First-principles data

PBEsol+SOC run on AuCrTe₂ [R3̄m], (112̄0) face, 3.9 Å slab finished: magnetic moment = 0.75 μB per atom
HSE06 hybrid DFT run on La5Ag4Al [P4/mmm], (101) surface, 11.0 Å film (remark: doubtful: it includes the strain energy of another functional's geometry) finished: surface energy per unit area = 1.01 J/m2
DFT (PBEsol) run on HgZnSe2 [Pna21], (100) surface, 10.7 Å film finished: IP = 5.48 eV
DFT (PBEsol) run on Cr3MoFe2 [Amm2] finished: magnetic moment = 0.65 μB per atom
HSEsol+SOC run on Ca₄LaSe₅, thin (001)-oriented layer, t_film ≈ 15 Å, surface ∥ parent {100}_cubic, outermost Ca → Sr finished: computed E_gap = 0.00 eV
r2SCAN meta-GGA run on BaFeCoP₂ [I4̄m2], Fe_Co⁰ defect, 25-atom host supercell finished: average DOS within approximately ±0.4 eV of the Fermi level = 0.422 states/eV per atom
DFT-LDA run on Ag₂HgGeS₄ [I4̄] (remark: doubtful) finished: directionally averaged hole effective mass (harmonic mean) = 0.773 m0
r2SCAN+SOC run on HfZr₃ [Pmm2], Zrᵢ⁰ defect, 32-atom host supercell finished: average DOS within approximately ±0.4 eV of the Fermi level = 1.020 states/eV per atom
HSE06 hybrid DFT run on ZnIn₄P₄S [R3m], (112̄0) face, 6.2 Å slab finished: IP = 5.67 eV
r2SCAN meta-GGA run on V₁₄PdIr [Pm3̄m] finished: ΔE_f = -0.19 eV per atom
AM05 run on In6P5As [Pmm2], Zn substituting for In (site 4 of 4), 1 in 12 (remark: doubtful: it includes the strain energy of another functional's geometry) finished: substitution energy = 0.86 eV
HSE06 hybrid DFT run on Ba₄S₃O [P4̄3m] finished: mean atomic volume = 37.8 Å³ per atom
rVV10 run on CdSnO₂ [P2₁/m], In_Sn defect (site 1 of 2), substituted fraction x = 1/8 finished: M_tot per cell = 1 μB, maximum site-projected spin moment = 0.068 μB
r2SCAN meta-GGA run on La₂Ir₃CuP₄ [C222] finished: average DOS within approximately ±0.4 eV of the Fermi level = 0.412 states/eV per atom
HSE06 hybrid DFT run on FeAg3F7 [Cmmm], Br substituting for F (2-fold site), 14.3% Br (remark: not the ground state) finished: average DOS within approximately ±0.4 eV of the Fermi level = 0.123 states/eV per atom, near-E_F spin polarization = 99.55 %, M_tot per cell = 4 μB, maximum site-projected spin moment = 4.135 μB
r2SCAN meta-GGA run on Ba₄PtP, thin (001)-oriented layer, about 10 Å thick, orientation given in the ordered crystal's axes, with rhodium in place of the outermost platinum finished: average DOS within approximately ±0.2 eV of the Fermi level = 0.373 states/eV per atom, near-E_F spin polarization = 44.08 %, maximum site-projected spin moment = 0.022 μB